Calculated properties

| Formula | Functional | Remark | Thermochemical reaction threshold ΔE(0 K) [eV] |
|---|---|---|---|
| the gas-phase dissociative electron attachment e⁻ + MnCl(CO) → MnCl⁻ + CO | CCSD(T)//ωB97X-D3(BJ) | not checked against measurements; spin-contaminated | -1.03 |
| gas-phase ion-pair formation e⁻ + Ge(vinyl)3 → Ge(vinyl)2⁺ + C2H3⁻ + e⁻ | PBE0-D3(BJ)//ωB97X-D3(BJ) | not checked against measurements | 9.55 |
| the gas-phase ion-pair formation e⁻ + LaCp3 → LaCp2⁺ + Cp⁻ + e⁻ | PBE0-D3(BJ)//ωB97X-D3(BJ) | not checked against measurements | 6.97 |
| I-loss channel forming PO⁻ in DEA to gaseous POI | ωB97M-V//ωB97X-D3(BJ) | not checked against measurements | 1.21 |
| the gas-phase dissociative ionization e⁻ + SiH2(CF3) → SiH(CF3)⁺ + H + 2 e⁻ | CCSD(T)//ωB97X-D3(BJ) | not checked against measurements | 12.45 |
| dissociative attachment of an electron to an isolated Nb(SH) molecule yielding SH⁻ and atomic Nb | PBE0-D3(BJ)//ωB97X-D3(BJ) | not checked against measurements | 1.35 |
| the gas-phase dissociative electron attachment e⁻ + GeH3(NHtBu) → GeH3⁻ + NHtBu | ωB97M-V//ωB97X-D3(BJ) | not checked against measurements | 1.65 |
| gas-phase ion-pair formation e⁻ + RuCpH(CO) → RuH(CO)⁺ + Cp⁻ + e⁻ | ωB97M-V//ωB97X-D3(BJ) | not checked against measurements | 9.85 |
| gas-phase dissociative ionization e⁻ + InMe(SiMe3) → InMe + SiMe3⁺ + 2 e⁻ | B2GP-PLYP-D3(BJ)//ωB97X-D3(BJ) | not checked against measurements | 7.24 |
| the gas-phase dissociative electron attachment e⁻ + VO(OH) → V(OH)⁻ + O | ωB97M-V//ωB97X-D3(BJ) | not checked against measurements | 5.56 |
| the gas-phase dissociative electron attachment e⁻ + MgCl(NMe2) → Mg(NMe2)⁻ + Cl | ωB97M-V//ωB97X-D3(BJ) | not checked against measurements | 3.68 |
| gas-phase dissociative electron attachment e⁻ + As(vinyl)2 → As(vinyl)⁻ + C2H3 | r²SCAN-D4//ωB97X-D3(BJ) | not checked against measurements | 1.89 |